{"formula": "La2RuIn", "sg": "P4/mmm", "xc": "DFT-PBE", "net magnetization [μ_B/atom]": 0.00}
{"formula": "ThTlCsCl₆", "sg": "F4̄3m", "xc": "r2SCAN+rVV10", "net magnetization [μ_B/atom]": 0.00}
{"formula": "BeIrTi", "sg": "P6̄2m", "xc": "DFT-PBE", "net magnetization [μ_B/atom]": 0.00}
{"formula": "Mo₃MgN₄", "sg": "R3̄m", "xc": "DFT (r2SCAN)", "net magnetization [μ_B/atom]": 0.00}
{"formula": "GaGe3As", "sg": "R-3m", "xc": "r2SCAN+D4", "net magnetization [μ_B/atom]": 0.00}
{"formula": "Sc₄NaSe₅", "sg": "I4/m", "xc": "r2SCAN+rVV10", "net magnetization [μ_B/atom]": 0.00}
{"formula": "PtNa₂", "sg": "P6/mmm", "xc": "DFT (r2SCAN)", "net magnetization [μ_B/atom]": 0.00}
{"formula": "Sc2GaC", "sg": "P63/mmc", "xc": "DFT-PBE", "net magnetization [μ_B/atom]": 0.00}
{"formula": "Ca2PCl", "sg": "R-3m", "xc": "r2SCAN+rVV10", "net magnetization [μ_B/atom]": 0.00}
{"formula": "VCdRbSe₄", "sg": "I4̄", "xc": "r2SCAN+rVV10", "net magnetization [μ_B/atom]": 0.00}
{"formula": "Ca₂H₂Te", "sg": "P3̄m1", "xc": "DFT (r2SCAN)", "net magnetization [μ_B/atom]": 0.00}
{"formula": "U₅K₈Cs₂O₂₀", "sg": "C2/m", "xc": "r2SCAN+rVV10", "net magnetization [μ_B/atom]": 0.00}
{"formula": "Cd₂SrSi₂", "sg": "I4/mmm", "xc": "DFT (r2SCAN)", "net magnetization [μ_B/atom]": 0.00}
{"formula": "NaO₂H", "sg": "P2₁", "xc": "hybrid DFT (HSE06)", "net magnetization [μ_B/atom]": 0.00}
{"formula": "Li₂GeO₃", "sg": "C2/c", "xc": "DFT (r2SCAN)", "net magnetization [μ_B/atom]": 0.00}
{"formula": "ScZr", "sg": "C2/m", "xc": "DFT (r2SCAN)", "net magnetization [μ_B/atom]": 0.00}
{"formula": "Ca₂NiCN₃", "sg": "Pmmm", "xc": "r2SCAN+rVV10", "net magnetization [μ_B/atom]": 0.00}
{"formula": "Cs2CuP", "sg": "Cmcm", "xc": "DFT (r2SCAN)", "net magnetization [μ_B/atom]": 0.00}
{"formula": "Pd₂PrH₂", "sg": "P6/mmm", "xc": "DFT (r2SCAN)", "remark": "4f moments left out", "net magnetization [μ_B/atom]": 0.00}
{"formula": "ZrZnTe", "sg": "P4/nmm", "xc": "r2SCAN+D4", "remark": "the magnetic order is undecided", "net magnetization [μ_B/atom]": 0.13}
{"formula": "ZnPdZr₄", "sg": "I422", "xc": "DFT (r2SCAN)", "net magnetization [μ_B/atom]": 0.00}
{"formula": "Nb9Pd", "sg": "Cmmm", "xc": "r2SCAN+rVV10", "net magnetization [μ_B/atom]": 0.00}
{"formula": "Tl5Se3", "sg": "I4/m", "xc": "DFT (r2SCAN)", "net magnetization [μ_B/atom]": 0.00}
{"formula": "ZnLi₄O₃", "sg": "Imm2", "xc": "DFT (r2SCAN)", "net magnetization [μ_B/atom]": 0.00}
{"formula": "GeICl", "sg": "P6₃mc", "xc": "r2SCAN+rVV10", "net magnetization [μ_B/atom]": 0.00}
{"formula": "LiInO2", "sg": "I41/amd", "xc": "DFT (r2SCAN)", "net magnetization [μ_B/atom]": 0.00}
{"formula": "CrSeCl", "sg": "Pmma", "xc": "r2SCAN+rVV10", "net magnetization [μ_B/atom]": 0.00}
{"formula": "LiPb2Br5", "sg": "I4/mcm", "xc": "r2SCAN+rVV10", "net magnetization [μ_B/atom]": 0.00}
{"formula": "CaGeN", "sg": "P4/nmm", "xc": "r2SCAN+rVV10", "net magnetization [μ_B/atom]": 0.00}
{"formula": "RbSbCl₆", "sg": "R3̄", "xc": "r2SCAN+rVV10", "net magnetization [μ_B/atom]": 0.00}
{"formula": "Au₂Ba₃O₆", "sg": "Pmmm", "xc": "DFT (r2SCAN)", "net magnetization [μ_B/atom]": 0.00}
{"formula": "AlInSb₂", "sg": "P3m1", "xc": "r2SCAN+rVV10", "net magnetization [μ_B/atom]": 0.00}